Simulation summary

ZnCu<sub>2</sub>Ag (space group P4/mmm) was studied in GGA-PBEsol, where its theoretical band gap equals 0.00 eV.

Within vdW-DF3-opt1, CO2 (space group P42/mnm) (at 2 GPa) is found to have a theoretical smallest direct gap of 7.219 eV.